Compound; Space group; Case; Functional; Remark; Result
Mo(CH3C(CH2)(CH3)N)((CH3)3CN)Cl2 adsorbed on Mo(110); -; -; optB88-vdW//rev-vdW-DF2; the same calculation in rev-vdW-DF2 missed its lab check; formation energy (against Mo(s), CH4(g), NH3(g), HCl(g) and H2(g)) -0.45 eV
amorphous In-Ga-O with In:Ga = 3:1; -; In atom (bonded to 6 O at 2.09 to 2.40 Å), sample 1, generated by quenching, no defect introduced; HSE06 on r2SCAN geometries; "such values missed their lab check, which had only other elements; a learned potential made the glass"; quadrupole coupling C_Q of ¹¹⁵In 161 MHz
cubic boron nitride; F-43m, No. 216; Sb_B at the (111) intrinsic stacking fault, defect charge of 0; PBEsol on r2SCAN geometries; not checked against measurements; segregation energy (on the site nearest the fault plane, negative if bound) -0.693 eV
elemental silicon; -; substitutional silver impurity, charge 0, spin 1/2, about Cs symmetry, nucleus: Si with 4 Si at 2.35 to 2.36 Å, 3.78 Å from the atom with the most spin, mean of 4 alike; PBEsol on HSE06 geometries; "not the lowest state that a search found; not HSE06's ground state; may be spin-contaminated; sensitive to the k-mesh"; net spin on the atom (in its Voronoi cell) 0.030 electrons
Mo3Si; Pm-3n; free-standing 0.43 nm thick (110) film, 5 atomic layers, both faces Si-terminated; r2SCAN; this method missed its lab check on elements' work functions; work function 4.61 eV
InGaZnO4 (amorphous); -; "Zn atom (bonded to 4 O; 2.93 Å from the defect) at an O vacancy (charge 0; the missing O was bonded to 2 In and 2 Ga; nearest metals In at 1.6 Å, Ga at 2.0 Å, Ga at 2.4 Å, In at 2.6 Å and Zn at 2.9 Å)"; LAK on r2SCAN geometries; "such values missed their lab check; a learned potential made the glass"; quadrupole coupling C_Q of ⁶⁷Zn 30.6 MHz
H2S adsorbed on AlN(10-10), with one NH2 on each top Al and one H on each top N; -; coverage 1.08 per nm², intact; r2SCAN+rVV10; "not checked against measurements; at best metastable, as a reacted form is lower in r2SCAN+rVV10"; adsorption energy (negative if bound) -0.36 eV
MoSi2; I4/mmm; free-standing 0.58 nm diameter [110] nanowire, 9 atoms per repeat, as Mo3Si6; RPBE on rescaled r2SCAN geometries; "not checked against measurements; partly reconstructed from the ideal cut"; "excess energy over the bulk crystal (0 K) 1.213 eV/atom; excess energy per nominal surface area (0 K) 2.08 J/m²"
W (110), bare; -; "MoCl5 adsorbed on a full inhibitor layer of trimethoxy(propyl)silane (bound by Si(nPr)(OMe)3 → SiC5H13O2* + CH2O* + ½ H2; 2.0 per nm²), 1.48 nm² supercell"; optB88-vdW//r2SCAN+rVV10; "not checked against measurements; the reference layer relaxed to a lower form"; molecular adsorption energy (negative if bound) -2.49 eV
cubic Mo3Al; Pm-3n, No. 223; free-standing (111) slab, 0.46 nm thick,, 7 atomic layers, Al-terminated on both sides, T = 300 K, transport along [1-21]; r2SCAN; not checked against measurements; "ballistic conductance per width 2.38 G₀/nm; ballistic conductance per cross-sectional area 0.398 ×10¹⁵ S/m²; ratio to the bulk's ballistic conductance per area 0.765; ratio to the bulk's conductivity (at the same constant relaxation time) 0.314"
gaseous GaHFCl⁻; -; doublet, anion of: chlorofluorohydridogallium; ωB97X-D3(BJ); -; zero-point energy 0.236 eV
amorphous oxide with a metal composition of In:Ga:Zn = 2:2:1; -; "O atom (bonded to 1 In, 1 Ga and 2 Zn; 3.36 Å from the defect) at interstitial H (charge -1; as a hydroxyl; nearest metals In at 2.6 Å, In at 2.6 Å, In at 2.8 Å, Zn at 3.1 Å and In at 3.2 Å)"; r2SCAN; "not checked against measurements; a learned potential made the glass; metals trap two of the electrons, and in HSE06 such forms are almost never as stable as charge +1; includes a lasting rearrangement of the glass; without the cell's charged background, about 0.2 eV higher per unit of positive charge; with the core hole its sign may differ"; "initial-state O 1s binding-energy shift (relative to its element's mean in the defect-free film) -0.01 eV; initial-state O 1s binding-energy shift (relative to the same atom without the defect) -0.10 eV"
CH3C(C)CC(CH)CH2(ads) on Ru(10-15); -; -; optB88-vdW//rev-vdW-DF2; the same calculation in rev-vdW-DF2 missed its lab check; formation energy (against CH4(g) and H2(g)) 6.02 eV
4H-carborundum; -; substitutional boron on the silicon site adjacent to substitutional boron on the carbon site, most stable geometry for each charge state; r2SCAN; not checked against measurements; "relaxation volume (charge 0) 0.0 Å³; slope of the formation energy with tensile biaxial strain in the (001) plane (charge 0) 14 meV/%; slope of the formation energy with tensile strain under uniaxial stress along [100] (charge 0, minimum over orientations) -8 meV/%; slope of the formation energy with tensile strain under uniaxial stress along [100] (charge 0, maximum over orientations) 13 meV/%"
the gas-phase abstraction MoO2Br2 + CH3 → MoO2Br + CH3Br; -; -; transition-state theory with Eckart tunneling on ωB97M-V//ωB97X-D3(BJ); not checked against measurements; "log10 of the reaction probability per collision (100 °C, high-pressure limit) -10.2; log10 of the reaction probability per collision (200 °C, high-pressure limit) -8.9; log10 of the reaction probability per collision (300 °C, high-pressure limit) -8.0; log10 of the reaction probability per collision (400 °C, high-pressure limit) -7.4"
gas-phase dissociative electron attachment e⁻ + Ta(O)H(OiPr)2 → Ta(O)H(OiPr) + OiPr⁻; -; -; PBE0-D3(BJ)//ωB97X-D3(BJ); not checked against measurements; thermochemical threshold energy at 0 K 3.65 eV
HfO2(-111) (monoclinic, hydroxylated, 2.3 terminal OH nm⁻² + 2.3 bridging OH nm⁻²); -; "C atom (bonded to N and 2 C; C-N 1.35 Å, C-C 1.40 to 1.41 Å) of intact adsorbed benzotriazole, adsorbate coverage of 0.76 per nm²"; r2SCAN on r2SCAN+rVV10 geometries; -; "Bader charge of C (ground state) 0.36 e; Bader charge of C (with the core hole, counting its charge) -0.79 e; adsorbate's gain of Bader electrons with the core hole (which overstates the charge transfer) 0.11"
gaseous MoCl2(NMe2); -; name: dichloro(dimethylamido)molybdenum; PBE0-D3(BJ)//ωB97X-D3(BJ); not checked against measurements; "vertical ionization energy 8.08 eV; adiabatic ionization energy 7.62 eV; vertical electron affinity 0.70 eV; adiabatic electron affinity 1.27 eV; anion vertical detachment energy 2.14 eV"
amorphous oxide with a metal composition of In:Ga:Zn = 1:3:2; -; "O atom (bonded to 1 In and 2 Ga; 2.75 Å from the defect) at an O vacancy (charge +2; the missing O was bonded to 1 In and 3 Ga; nearest metals Ga at 2.2 Å, In at 2.3 Å, Ga at 2.5 Å, Ga at 2.6 Å and Ga at 3.0 Å)"; r2SCAN; "not checked against measurements; a learned potential made the glass; without the cell's charged background, about 0.2 eV higher per unit of positive charge; with the core hole its sign may differ"; "initial-state O 1s binding-energy shift (relative to its element's mean in the defect-free film) -0.30 eV; initial-state O 1s binding-energy shift (relative to the same atom without the defect) -0.22 eV"
Ga:Hf0.5Zr0.5O2 in the antipolar Pbca phase, 6.25 cation% Ga, with compensating V_O on 1.56% of O sites; -; relaxed lattice parameters and positions (zero stress), one Hf15Zr15Ga2O63 SQS, no configurational averaging; r2SCAN+rVV10; -; volume per cation site 33.07 Å³
(101) face of alpha-cristobalite SiO2 carrying 4.9 hydroxyls per square nanometre as single silanols; -; "C atom (in C7H10HfN; bonded to 2 H, N and Hf) of the adsorbed product of the step O-Hf(C5H5)(NMe2)2* → O-Hf(C5H5)(NMeCH2)* + HNMe2 (earlier: HfCp(NMe2)3 binds at O-H and loses NMe2 as HNMe2), adsorbate coverage of 0.61 per nm²"; HSE06 ΔSCF on r2SCAN+rVV10 geometries; "its lab check passed, but had no case like this; the product may have lower forms"; core-level C 1s binding energy (from the vacuum level of the adsorbate-free surface, calibrated to one measured line) 288.83 eV
hexagonal indium mononitride; P6_3mc, No. 186; Y substituting for In at the I1 intrinsic stacking fault on (0001), defect charge of 0; HSE06 on r2SCAN geometries; not checked against measurements; "segregation energy (on the site nearest the fault plane, negative if bound) 0.002 eV; segregation energy (on the lowest site near the fault, negative if bound) 0.002 eV"
β-Si3N4(0001) with surface densities of 6.0 NH2/nm² and 6.0 NH/nm²; -; etch step (*N)2(*NH)SiF + HF(g) + NH3(g) → (*N)(*NH)SiF2 + *NH + NH3(g) (HF breaking the Si-N back bond (to *N), with NH3 as the proton's relay), 1.50 nm² surface cell; r2SCAN+rVV10; -; "length of the new Si-F bond in the product 1.60 Å; length of the new N-H bond in the product 1.01 Å"
reaction 1/2 [IrCl3]2(g) → Ir(s) + 3/2 Cl2(g); -; -; ωB97M-V with measured sublimation enthalpies; this method missed its lab check; reaction enthalpy at 298 K 0.41 eV